Calculated properties

We ran r2SCAN+U on gillardite (Cl<sub>2</sub>Cu<sub>3</sub>H<sub>6</sub>NiO<sub>6</sub>) and found that its calculated E<sub>g</sub> is 2.09 eV. We ran r2SCAN on RuPd3Pt4 in I4/mmm and found that its maximum spin moment within an atomic sphere is 1.81 Bohr magnetons. When orthorhombic BiOSnSr<sub>4</sub> in Cmcm is calculated with HSE06, the maximum absolute site-projected moment within Sn spheres is 0.27 Bohr magnetons. When rhombohedral As<sub>8</sub>NiPd<sub>3</sub> in R-3 is calculated with r2SCAN, the unscreened free-electron (Drude) plasma energy is 2.19 eV, the lowest plasmon energy is 19.83 eV, the solar absorptance α<sub>s</sub> (opaque) is 42 %, the T<sub>vis</sub> of a 10 nm film is 13 %, the hyperbolic spectral bandwidth Δ(ħω) is 0.00 eV and the average interband ε₂ between 800 and 2500 nm is 30. When monoclinic AsBO<sub>3</sub> in P2<sub>1</sub>/c is calculated with r2SCAN+rVV10, the in-plane electron mass is 1.3 m₀, the electron density-of-states effective mass is 1.2 m₀, the 300 K effective density of conduction-band states N<sub>C</sub> is 3.3e+19 cm⁻³, the energy difference between the first and second conduction bands is 0.82 eV, the hole eff. mass is 3.7 m₀ and the effective mass of holes within the layers is 2.9 m₀. When trigonal F<sub>2</sub>O<sub>6</sub>S<sub>2</sub>Tl in P-3 is calculated with r2SCAN+rVV10, the magnitude of the spin contribution to the thallium magnetic moment in the presence of SOC is 0.27 Bohr magnetons. When orthorhombic Ni<sub>2</sub>Sc<sub>2</sub>Sn in Immm is calculated with r2SCAN, the ε<sub>2</sub>^inter(0.5 eV) is 39, the ε<sub>2</sub>^inter(0.75 eV) is 30, the ε<sub>2</sub>^inter(1 eV) is 36, the ε<sub>2</sub>^inter(1.25 eV) is 25, the ε<sub>2</sub>^inter(1.5 eV) is 19 and the ε<sub>2</sub>^inter(2 eV) is 20. We ran r2SCAN on MgNi4Au in F-43m and found that its V<sub>zz</sub> at the Mg nucleus is 0.00 ×10²¹ V/m², its V<sub>zz</sub> at the Ni nucleus is 1.13 ×10²¹ V/m², its electric field gradient asymmetry η at the nickel nucleus is 0.00, its modulus of the nickel nuclear quadrupole coupling e²Qq/h is 4.43 MHz, its highest pure quadrupole resonance frequency of nickel is 2.22 MHz and its V<sub>zz</sub> at the Au nucleus is 0.00 ×10²¹ V/m². We ran r2SCAN on tetragonal Be<sub>2</sub>LiRh<sub>2</sub> in P4/mbm and found that its calculated E<sub>g</sub> is 0.00 eV. We ran r2SCAN+U+rVV10 on PuTiCl6 in C2/m and found that its V<sub>zz</sub> at the Ti nucleus is 8.73 ×10²¹ V/m², its electric field gradient asymmetry η at the titanium nucleus is 0.14, its modulus of the titanium nuclear quadrupole coupling e²Qq/h is 52.1 MHz and its highest pure quadrupole resonance frequency of titanium is 11.2 MHz. We ran r2SCAN on cubic AlInV<sub>6</sub> in Pm-3 and found that its formation energy per atom is -0.07 eV atom⁻¹. When orthorhombic InScTi in Cmcm is calculated with r2SCAN, the ρλ figure of merit along the worst transport axis is 52.5 ×10⁻¹⁶ Ω m².